{"formula": "Sr2SnH8", "sg": "C2/m", "case": "-1% biaxial strain in the (001) plane", "xc": "TASK", "calculated direct band gap [eV]": 3.936}
{"formula": "Ge7S2SeTe4", "sg": "R3m", "case": "+1.6% biaxial strain in the (0001) plane", "xc": "HSE", "calculated direct band gap [eV]": 0.951}
{"formula": "monoclinic AgTaI6", "sg": "C2/m, #12", "case": "on the lattice of NaTaI6", "xc": "PBE0", "calculated direct band gap [eV]": 1.734}
{"formula": "trigonal ScHfTaO6", "sg": "P-31c, #163", "case": "-2.25% biaxial strain in the (0001) plane, other dimensions held", "xc": "SCAN", "calculated direct band gap [eV]": 4.353}
{"formula": "triclinic C4H5N3Se", "sg": "P-1, #2", "xc": "HSE06+D3(BJ)", "calculated direct band gap [eV]": 4.694}
{"formula": "C2Cl3N", "sg": "P21/c", "case": "at 1.5 GPa", "xc": "DFT-LDA", "calculated direct band gap [eV]": 4.022}
{"formula": "BaTiAs2O8", "sg": "P-3", "xc": "DD-RSH-CAM", "calculated direct band gap [eV]": 6.462, "median of the optical transition energies [eV]": 12.14}
{"formula": "orthorhombic K2LiAs", "sg": "Cmcm, #63", "xc": "HSE", "calculated direct band gap [eV]": 1.511}